Simulation summary

Task: estimate the DFT (r2SCAN) result for interstitial As in Zn2SnO4 (P4122).
Answer: Bader charge of the As atom (defect charge +3) 1.78 e and Bader charge of the As atom (defect charge +1) 0.92 e